First-principles data

Crystal  System  Functional  Remark  Net s spin on the atom (in its PAW sphere) [electrons]  Net p spin on the atom (in its PAW sphere) [electrons]
amorphous mixed oxide of indium, gallium and zinc in the atomic proportions 3:2:1  O atom (neighbours In at 2.05 Å (which has 5 O), In at 2.15 Å (5 O), In at 2.16 Å (6 O); 3.01 Å from the defect) at an O vacancy (charge +1; the missing O was bonded to 2 In and 1 Ga; nearest metals In at 1.8 Å, In at 2.1 Å, Ga at 2.3 Å, In at 3.0 Å and Ga at 3.4 Å)  HSE06 on r²SCAN geometries  a learned potential made the glass; it may ionize in a larger cell; this form is never the stable one in HSE06  0.006  0.027